DFT results

At the ωB97M-V//r²SCAN+rVV10 level, (cyclopentadienyl)tris(dimethylamido)hafnium adsorbed on a full inhibitor layer of benzotriazole (bound by benzotriazole + OH* → C6H4N3* + H2O; 2.1 per nm²) on amorphous SiO2 with 4.1×10¹⁴ OH/cm² (in-plane cell area 1.45 nm²) (remark: not checked against measurements; one patch of a glass that a learned potential made; the slab has a lower form) shows a molecular adsorption energy (negative if bound) of -1.13 eV.